HCrO2 (Pnma); DFT-LDA; formation energy per atom -1.9 eV atom⁻¹; vs experiment: Cr2O3(H2O) (phase not stated): formation enthalpy -358 kcal/mol (298 K)
TiTaMo<sub>4</sub> (Amm2, orthorhombic), under uniaxial strain of +0.8% in the [001] direction; PET-OMat-S (machine-learned potential); volume per atom 16 Å^3/atom
Ti4Co7Al6 (Im-3m); DFT (PBE); electronic density of states near the Fermi level (within about 0.4 eV) 0.962 states/eV per atom; maximum site-projected spin moment 0.467 μB
CaZn<sub>2</sub>Sb<sub>2</sub> (I4/mmm, tetragonal), at p = 4 GPa; revPBE; electronic density of states near the Fermi level (within about 0.2 eV) 0.300 states/eV per atom